compound, space group, system, functional, remark, result, measured
Ni4Ag5, "I4/mmm, #139", -, PBEsol, -, volume 13.9 Å³ per atom, -
Ca2PtAl3, "R-3m, #166", "Mg on the Ca site (MgCa), 6.25% Mg", PBEsol, -, density of states within about 0.4 eV of the Fermi level 0.456 states/eV per atom, -
AuAlS2 (001), "C2/c, #15", 11.7 Å film, HSE06, -, mean distance to the nearest neighbour 2.307 Å; distance between the film's outermost nuclei 10.39 Å; shortest distance between two atoms 2.271 Å, -
Ir2CoNiAl4, "P4/mmm, #123", -, HSEsol, -, density of states within about 0.4 eV of the Fermi level 0.198 states/eV per atom; spin polarisation near the Fermi level 30.32 %; largest spin moment on one atom 1.343 μB, -
Ta3WMo (010), "C2/m, #12", 6.8 Å film, r2SCAN, -, mean distance to the nearest neighbour 2.699 Å; distance between the film's outermost nuclei 4.524 Å; shortest distance between two atoms 2.644 Å, -
TlAlF4, C2/c, "neutral Al vacancy, 24-atom cell, from the pure elements", r2SCAN, -, defect formation energy 12.55 eV, -
Cs3HSe2O8, C2/m, -, HSE06, -, mean distance from Cs to its 9 nearest neighbours 3.268 Å, -
Si4C3Ge, Pmn21, -, HSE06, doubtful: it includes the strain energy of another functional's geometry, energy of formation 0.14 eV per atom, -
Ti5Sb3, "I4/mcm, #140", -, r2SCAN, -, energy of formation -0.52 eV per atom, -
CoCu2Al3, P3m1, -, PET-OMat-S (machine-learned potential), -, volume 13.4 Å³ per atom, -
Ba2SrPbSe4, "P2/m, #10", "neutral Pb-on-Se antisite (PbSe) (next to 3 Ba, 2 Pb and 1 Sr), 32-atom cell, from the pure elements", PBEsol, -, defect formation energy 4.17 eV, -
Pt2B, "P63/mmc, #194", "In on the Pt site (InPt), 1 in 16", MACE-MPA-0 (machine-learned potential), -, substitution energy 0.23 eV, -
HfPtSi (010), "P21/m, #11", 7.8 Å film, PET-OMat-S (machine-learned potential), -, surface energy 2.10 J/m², -
Cu3N, "Pm-3m, #221", "Na on the Cu site (NaCu), 1 in 24", LDA, -, calculated widest gap near the Fermi level 0.214 eV; calculated gap between filled and empty levels 0.214 eV, "undoped Cu3N (anti-ReO3, Pm-3m): optical gap = 1.92 eV (UV-vis absorption)"
Ag2CuInSe4, I-42m, -, PET-OMAD-S (machine-learned potential), -, energy of formation -0.15 eV per atom, -
ZnO, "R3m, #160", -, r2SCAN, -, calculated band gap 1.20 eV, "ZnO (adamantine, P63mc): band gap = 3.3 eV (300 K)"
Sr3Al2Si2, "Immm, #71", -, PBEsol, -, density of states within about 0.4 eV of the Fermi level 0.361 states/eV per atom, -
Au5Ag4Zn, "P4/mmm, #123", -, SevenNet-0 (machine-learned potential), -, energy of formation -0.10 eV per atom, -
Al2BAs3, "Imm2, #44", -, LDA, -, volume 19.0 Å³ per atom, -
wurtz-stannite Ag2CdSiS4, -, "W on the Cd site (WCd), 1 in 4", MACE-MPA-0+D3(BJ) (machine-learned potential), -, substitution energy 3.02 eV, -
AlGeO3, P-31m, "(10-10) surface, 8.4 Å film", MS-PBEl, doubtful: it includes the strain energy of another functional's geometry, surface energy 1.24 J/m², -
K2HSBr (010), "P21/m, #11", 14.4 Å film, PBEsol, -, surface energy 0.22 J/m², -
Fe6SiGe2, P-62m, "(10-10) surface, 22.3 Å film", SevenNet-0 (machine-learned potential), -, surface energy 1.46 J/m², -
Zr2Ta3C5, I4/mmm, -, TASK, -, density of states within about 0.2 eV of the Fermi level 0.264 states/eV per atom, -
In2Al2AsSb3, "P1, #1", -, PET-OMAD-S+D3(BJ) (machine-learned potential), -, elastic Debye temperature 230.8 K, -
NaMg2AlSe4 (100), "I-42m, #121", 6.3 Å film, SOGGA, doubtful: it includes the strain energy of another functional's geometry, surface energy 0.58 J/m², -
Zr4Ru7Si6, "Im-3m, #229", "neutral missing Ru atom (VRu) (12-fold site), 34-atom cell, from the pure elements", N12, doubtful: it includes the strain energy of another functional's geometry, defect formation energy 2.39 eV, -
InAlPSb, P21/m, -, PET-OMAD-S (machine-learned potential), -, volume 22.4 Å³ per atom, -
Fe3GaAl2 (110), "P4/mmm, #123", 8.1 Å film, r2SCAN, doubtful: it includes the strain energy of another functional's geometry, surface energy 1.25 J/m², -
Nb3Ge, Cmcm, -, LDA (VWN), -, density of states within about 0.4 eV of the Fermi level 0.700 states/eV per atom, -
HfFe4Ge6 (100), "I-42m, #121", 9.1 Å film, r2SCAN, doubtful, largest spin moment on one atom 2.711 μB, -
Ru5GeSi4 (110), "P4/mmm, #123", 4.1 Å film, N12, -, density of states within about 0.2 eV of the Fermi level 0.746 states/eV per atom, -